Simulation summary

We ran r2SCAN+rVV10 with HSE06 band edges on the rhombohedral Bi₂Te₂Se (0001)/cubic Na₂Se (111) interface and found that its valence band offset ΔEv (positive if lower in Na₂Se) is -0.256 eV and its conduction band offset ΔEc (positive if lower in Na₂Se) is -2.91 eV.
When the orthorhombic Rb₂PtS₂ (011)/tetragonal Cu₂HgSiTe₄ (103) interface is calculated with r2SCAN+rVV10 with HSE06 band edges, the valence band offset ΔEv (positive if lower in Cu₂HgSiTe₄) is 0.0480 eV and the conduction band offset ΔEc (positive if lower in Cu₂HgSiTe₄) is 1.76 eV.
When the orthorhombic Sr₃SiO (100)/cubic AlAs (110) interface is calculated with r2SCAN+rVV10 with HSE06 band edges, the valence band offset ΔEv (positive if lower in AlAs) is 1.57 eV and the conduction band offset ΔEc (positive if lower in AlAs) is 0.273 eV.
When the cubic PbSe (100)/rhombohedral Ca₂AsI (101̄4) interface, fit 2 is calculated with r2SCAN+rVV10 with HSE06 band edges, the valence band offset ΔEv (positive if lower in Ca₂AsI) is 0.338 eV and the conduction band offset ΔEc (positive if lower in Ca₂AsI) is -1.46 eV.
We ran r2SCAN+rVV10 with HSE06 band edges on the tetragonal InGaP₂ (100) [zincblende (110)]/cubic BAs (110) interface and found that its valence band offset ΔEv (positive if lower in BAs) is -0.365 eV and its conduction band offset ΔEc (positive if lower in BAs) is -0.339 eV.
When Fd-3m Si(100) on P-62m CaP(10-10) is calculated with r2SCAN+rVV10 with HSE06 band edges, the valence band offset ΔEv (positive if lower in CaP) is -0.0278 eV and the conduction band offset ΔEc (positive if lower in CaP) is 0.0612 eV.
We ran r2SCAN+rVV10 with HSE06 band edges on I4/mmm La2O2Te(103) on F-43m ScNiSb(110), fit 2 and found that its valence band offset ΔEv (positive if lower in ScNiSb) is -1.10 eV and its conduction band offset ΔEc (positive if lower in ScNiSb) is 1.16 eV.
When Pm-3m CsPbF3(110) on Pm-3m BaSnO3(110) is calculated with r2SCAN+rVV10 with HSE06 band edges, the valence band offset ΔEv (positive if lower in BaSnO₃) is 1.81 eV and the conduction band offset ΔEc (positive if lower in BaSnO₃) is 1.98 eV.
We ran r2SCAN+rVV10 with HSE06 band edges on the trigonal GeO₂ (101̄0)/monoclinic ZrSe₃ (001) interface and found that its valence band offset ΔEv (positive if lower in ZrSe₃) is -4.02 eV and its conduction band offset ΔEc (positive if lower in ZrSe₃) is 0.470 eV.
When P-3m1 MgAl2C2(0001) on Pn-3m Cu2O(111) is calculated with r2SCAN+rVV10 with HSE06 band edges, the valence band offset ΔEv (positive if lower in Cu₂O) is 0.113 eV and the conduction band offset ΔEc (positive if lower in Cu₂O) is 0.687 eV.
We ran r2SCAN+rVV10 with HSE06 band edges on the rhombohedral LiRhO₂ (101̄4)/cubic PbS (100) interface and found that its valence band offset ΔEv (positive if lower in PbS) is -0.521 eV and its conduction band offset ΔEc (positive if lower in PbS) is 2.42 eV.
When the cubic Cu₃NbSe₄ (100)/cubic ZnS (100) interface, fit 2 is calculated with r2SCAN+rVV10 with HSE06 band edges, the valence band offset ΔEv (positive if lower in ZnS) is -0.0381 eV and the conduction band offset ΔEc (positive if lower in ZnS) is -1.29 eV.
We ran r2SCAN+rVV10 with HSE06 band edges on the orthorhombic GeS (100)/tetragonal BaSe₃ (100) interface and found that its valence band offset ΔEv (positive if lower in BaSe₃) is 1.10 eV and its conduction band offset ΔEc (positive if lower in BaSe₃) is 0.931 eV.
When C2/m MnPS3(001) on Fd-3m ZnGa2O4(111) is calculated with r2SCAN+rVV10 with HSE06 band edges, the valence band offset ΔEv (positive if lower in ZnGa₂O₄) is -1.11 eV and the conduction band offset ΔEc (positive if lower in ZnGa₂O₄) is -2.54 eV.
We ran r2SCAN+rVV10 with HSE06 band edges on the monoclinic HfSe₃ (001)/cubic C (100) interface, fit 2 and found that its valence band offset ΔEv (positive if lower in C) is 0.386 eV and its conduction band offset ΔEc (positive if lower in C) is -4.09 eV.
We ran r2SCAN+rVV10 with HSE06 band edges on the rhombohedral GeSb₂Te₄ (0001)/tetragonal NaMgAs (001) interface and found that its valence band offset ΔEv (positive if lower in NaMgAs) is -0.162 eV and its conduction band offset ΔEc (positive if lower in NaMgAs) is -1.69 eV.
When Pm-3m SrTiO3(110) on Cc Cu2SnS3(010) is calculated with r2SCAN+rVV10 with HSE06 band edges, the valence band offset ΔEv (positive if lower in Cu₂SnS₃) is -2.58 eV and the conduction band offset ΔEc (positive if lower in Cu₂SnS₃) is 0.154 eV.
When P3121 Te(10-10) on F-43m CdSe(110), fit 2 is calculated with r2SCAN+rVV10 with HSE06 band edges, the valence band offset ΔEv (positive if lower in CdSe) is 1.25 eV and the conduction band offset ΔEc (positive if lower in CdSe) is 0.270 eV.
When Fd-3m Ge(100) on P21/c Ca3WO6(001) is calculated with r2SCAN+rVV10 with HSE06 band edges, the valence band offset ΔEv (positive if lower in Ca₃WO₆) is 3.89 eV and the conduction band offset ΔEc (positive if lower in Ca₃WO₆) is -0.0589 eV.
We ran r2SCAN+rVV10 with HSE06 band edges on the trigonal HfS₂ (0001)/tetragonal SnO₂ (100) interface and found that its valence band offset ΔEv (positive if lower in SnO₂) is 1.94 eV and its conduction band offset ΔEc (positive if lower in SnO₂) is 0.933 eV.
We ran r2SCAN+rVV10 with HSE06 band edges on the trigonal GaPO₄ (0001)/tetragonal CdAs₂ (100) interface, fit 2 and found that its valence band offset ΔEv (positive if lower in CdAs₂) is -3.64 eV and its conduction band offset ΔEc (positive if lower in CdAs₂) is 2.17 eV.
We ran r2SCAN+rVV10 with HSE06 band edges on the tetragonal CuAlSe₂ (101)/orthorhombic SrCaSi (100) interface and found that its valence band offset ΔEv (positive if lower in SrCaSi) is -0.608 eV and its conduction band offset ΔEc (positive if lower in SrCaSi) is 0.860 eV.
When Immm LiC(011) on Fd-3m Si(110), fit 4 is calculated with r2SCAN+rVV10 with HSE06 band edges, the valence band offset ΔEv (positive if lower in Si) is -3.03 eV and the conduction band offset ΔEc (positive if lower in Si) is 0.495 eV.
When I4/mmm Sr4P2O(001) on R-3m RbLuO2(0001) is calculated with r2SCAN+rVV10 with HSE06 band edges, the valence band offset ΔEv (positive if lower in RbLuO₂) is -1.14 eV and the conduction band offset ΔEc (positive if lower in RbLuO₂) is -4.41 eV.